SiC [F-43m], in tension along [110], other stresses relaxed by r2SCAN -> true tensile stress σ at ε = 1% 4.78 GPa, true tensile stress σ at ε = 2.5% 11.5 GPa, true tensile stress σ at ε = 5% 21.4 GPa, true tensile stress σ at ε = 7.5% 29.9 GPa, true tensile stress σ at ε = 10% 36.9 GPa, true tensile stress σ at ε = 12.5% 42.8 GPa
nickel silicide (NiSi) [No. 62], structure type MnP, lattice parameters b < a < c, [101] tensile test under uniaxial stress conditions by PBEsol (remark: not well converged with the k-mesh, so an early peak may not be real) -> true tensile stress σ at ε = 1% 1.66 GPa, true tensile stress σ at ε = 2.5% 3.95 GPa, true tensile stress σ at ε = 3.1% 4.89 GPa, true tensile stress σ at ε = 3.8% 5.52 GPa
CoSi2 [Fm-3m], fluorite-type structure, in tension along [100], other stresses relaxed by RPBE (remark: past the first instability in r2SCAN) -> true tensile stress σ at ε = 30% 25.9 GPa, true tensile stress σ at ε = 32.5% 27.8 GPa, true tensile stress σ at ε = 35% 29.5 GPa, true tensile stress σ at ε = 37.5% 30.8 GPa, true tensile stress σ at ε = 40% 31.9 GPa, true tensile stress σ at ε = 42.5% 32.8 GPa
AlN [P63mc], ordered alloy with Sc on 1 of 8 Al sites, wurtzite structure, neutral Al7ScN8 cell of symmetry P3m1, in tension along [0001], other stresses relaxed by r2SCAN -> true tensile stress σ at ε = 15% 36.4 GPa, true tensile stress σ at ε = 15.6% 36.4 GPa, true tensile stress σ at ε = 16% 36.4 GPa
aluminum oxide (Al2O3) [No. 167], α-Al2O3 structure type, tensile axis ∥ [2-1-10], other σ_ij = 0 by RPBE -> true tensile stress σ at ε = 1% 3.61 GPa, true tensile stress σ at ε = 2.5% 8.88 GPa, true tensile stress σ at ε = 5% 16.9 GPa, true tensile stress σ at ε = 7.5% 23.5 GPa, true tensile stress σ at ε = 10% 28.5 GPa, true tensile stress σ at ε = 12.5% 31.5 GPa
O2Si [No. 152], α-quartz structure, uniaxial tension along [2-1-13], all other stress components relaxed by PBEsol (remark: the indices depend on the axes' setting, which may be turned 180° about c from the usual one) -> true tensile stress σ at ε = 12.5% 15.9 GPa, true tensile stress σ at ε = 15% 20.7 GPa, true tensile stress σ at ε = 17.5% 25.3 GPa, true tensile stress σ at ε = 20% 30.0 GPa, true tensile stress σ at ε = 22.5% 34.5 GPa, true tensile stress σ at ε = 25% 38.7 GPa
WSi2 [I4/mmm], C11b structure, under a constant hydrostatic pressure of 4 GPa, in tension along [001], other stresses relaxed, stress and strain counted from the hydrostatic state by RPBE -> true tensile stress σ at ε = 1% 4.96 GPa, true tensile stress σ at ε = 2.5% 11.5 GPa, true tensile stress σ at ε = 5% 20.4 GPa, true tensile stress σ at ε = 7.5% 27.2 GPa
Si [No. 227], ordered C-for-Si substitution (1 per 16 Si sites), neutral Si15C supercell, space group F-43m, uniaxial tension along [111], all other stress components relaxed by r2SCAN -> true tensile stress σ at ε = 1% 2.00 GPa, true tensile stress σ at ε = 2.5% 4.90 GPa, true tensile stress σ at ε = 5% 9.33 GPa, true tensile stress σ at ε = 7.5% 13.1 GPa, true tensile stress σ at ε = 8.8% 14.3 GPa, true tensile stress σ at ε = 10% 15.0 GPa